Calculated properties

- interstitial B at the coincidence interface of RuAl(110) with N-terminated TiN(111), one solute atom per 1.64 nm², matched at 13:21 surface cells, rotated by 11.3°, TiN strained by 1.7% and -1.2%: r2SCAN (remark: not checked against measurements; an idealized interface, with no sites tried inside the TiN; the host has moments that may be an artifact) bulk-to-free-surface segregation energy of an interstitial solute, bulk RuAl to RuAl fracture surface (negative ⇒ segregation favoured) -1.10 eV